With DFT-r2SCAN, we obtain for a substitutional In dopant adjacent to the C interstitial in diamond cubic Si (in the q = -1 charge state) (remark: such values missed their lab check; one k-point can split like atoms by about 0.3 eV; the frozen core may make Si's shifts 10 to 20% too large) an initial-state chemical shift of the silicon 2p binding energy for one atom 3.7 Å from the centre of the defect, referenced to the perfect lattice of -0.50 eV, an initial-state E_B(defective) − E_B(pristine) for Si 2p, averaged over 2 atoms 4.0 Å from the defect center of -0.43 eV, an initial-state chemical shift of the silicon 2p binding energy for one atom 4.1 Å from the centre of the defect, referenced to the perfect lattice of -0.36 eV, an initial-state E_B(defective) − E_B(pristine) for Si 2p, averaged over 2 atoms 4.4 Å from the defect center of -0.27 eV and an initial-state E_B(defective) − E_B(pristine) for Si 2p, averaged over 2 atoms 4.7 Å from the defect center of -0.46 eV.
With PBEsol on r²SCAN geometries, we obtain for Au_Ta substitutional defect in amorphous Ta50Si20N30 (mean value over the sites sampled) (remark: not checked against measurements; a learned potential made the glass; only 1 site gave a value; sites were chosen for an easy hop of the host's atom) a jump barrier into an adjacent tantalum vacancy of 0.98 eV and a ΔQ relative to Ta self-diffusion (ΔE_m − E_b, vacancy mechanism, E_b > 0 for attraction) of -1.26 eV.
With DFT-r2SCAN, we obtain for an O atom (bonded to 3 In and 1 Zn; 3.43 Å from the defect) at interstitial H (charge -1; as H on metal; nearest metals Zn at 1.7 Å, In at 1.8 Å, Zn at 2.8 Å, In at 2.8 Å and Ga at 2.9 Å) in amorphous InGaZnO4 (remark: not checked against measurements; a learned potential made the glass; usually not the lowest form at this charge; without the cell's charged background, about 0.2 eV higher per unit of positive charge; with the core hole its sign may differ) an initial-state O 1s core-level binding energy shift relative to the O average in the defect-free film of 0.07 eV and an initial-state O 1s core-level binding energy shift relative to the same atom in the defect-free structure of -0.05 eV.
With HSE06 on r²SCAN geometries, we obtain for an extra Li atom in amorphous Si4O5N2 (Fermi level at mid-gap) (remark: not checked against measurements; a learned potential made the glass) an energetically favored charge state of 1 e.
Calculations on formation of the F⁺ fragment ion from gaseous ReO2F2⁺ by neutral loss of ReO2F with ωB97M-V//ωB97X-D3(BJ) (remark: not checked against measurements) yield a dissociation energy at 0 K of 12.15 eV.
With transition-state theory on HSE06-D3(BJ)//r²SCAN+rVV10 with a CCSD(T) cluster correction, we obtain for the reaction BCl3 → BCl2* + Cl* (dissociative adsorption) on bare siloxane-terminated α-quartz SiO2(0001) (simulation box cross-sectional area: 1.44 nm2) (remark: r2SCAN+rVV10 missed its lab check on barriers; may be largely strain) a log10 of the pseudo-first-order rate constant (s⁻¹) for reaction of a free site with the gas at 1 Torr and 100 °C of -42.6, a log10 of the pseudo-first-order rate constant (s⁻¹) for reaction of a free site with the gas at 1 Torr and 200 °C of -33.4, a log10 of the pseudo-first-order rate constant (s⁻¹) for reaction of a free site with the gas at 1 Torr and 300 °C of -27.4, a log10 of the pseudo-first-order rate constant (s⁻¹) for reaction of a free site with the gas at 1 Torr and 400 °C of -23.1, a log10(k/s⁻¹) from the adsorbed state at 100 °C of -36.5 and a log10(k/s⁻¹) from the adsorbed state at 200 °C of -26.4.
Calculations on the reaction cyclo[C(CC)CHCHCHCHCH]* + O* → cyclo[C(CC)CCHCHCHCH]* + OH* on Ru(10-15) with RPBE//rev-vdW-DF2 (remark: not checked against measurements) yield a ΔE_rxn (species adsorbed separately) of 0.46 eV.
With DFT-PBEsol, we obtain for Hf0.5Zr0.5O2, tetragonal, S.G. P42/nmc, 18.8% of cation sites occupied by Ce (zero stress, one Hf13Zr13Ce6O64 special quasirandom structure (SQS)) (remark: the tetragonal cell is distorted, and is tetragonal only on average) a pseudocubic short-axis length of 5.147 angstrom, an intermediate pseudo-cubic cell parameter of 5.148 angstrom and a largest pseudocubic lattice parameter of 5.211 angstrom.